Computed values

ωB97X-D3(BJ) run on gas-phase ligand exchange MoHCp(CO)3 + AlCl3 → MoCpCl(CO)3 + AlHCl2 finished: internuclear separation of the reacting Mo–H bond in the first reactant = 1.70 Å, Mo–H Mayer bond order in the first reactant (reacting bond) = 0.72, Hirshfeld charge q_Mo in reactant 1 = 0.30 e, bond distance d(Al–Cl) (reactant 2, reacting bond) = 2.07 Å, Al–Cl Mayer bond order in the second reactant (reacting bond) = 1.27, Hirshfeld charge of the aluminum atom in the second reactant = 0.54 e
ωB97X-D3(BJ) run on product complex of the gas-phase abstraction MoH2(EtCp)2 + OH → MoH(EtCp)2 + H2O, calculated as a doublet finished: length of the Mo–H bond that is cleaved in the reaction = 2.71 Å, Mayer bond index of the Mo-H bond that the reaction cleaves = 0.04, distance between the O and H atoms that become bonded in the reaction = 0.98 Å, O-H MBO (bond formed on reaction) = 0.96
ωB97X-D3(BJ) run on bimolecular gas-phase exchange MoH(O)₂Br + SiH₄ → MoH₂(O)₂ + SiH₃Br finished: d(Mo–H) of the new bond in the first product = 1.72 Å, Mayer bond order of the new Mo-H bond in the first product = 0.94, Hirshfeld stockholder charge on the first product's molybdenum atom = 0.86 e, newly formed Si–Br bond distance in product 2 = 2.21 Å, Mayer bond index for the Si-Br bond formed in the second product = 1.13, partial atomic charge of silicon in the second product (Hirshfeld method) = 0.31 e